DFT results

| compound | symmetry | theory | remark | ΔH_f [eV atom⁻¹] |
|---|---|---|---|---|
| monoclinic calcium orthostannate (Ca₂SnO₄) | P2₁/c | PBEsol | - | -2.4 |
| monoclinic HfPtS₄ | P2/m | LDA | doubtful: it includes the strain energy of another functional's geometry | -1.0 |
| MgZnIn4O8 | F-43m | MACE-MPA-0+D3(BJ) (machine-learned potential) | - | -1.9 |
| trigonal In₂Al₄PAs₅ | P3m1 | PET-OMat-S (machine-learned potential) | - | -0.1 |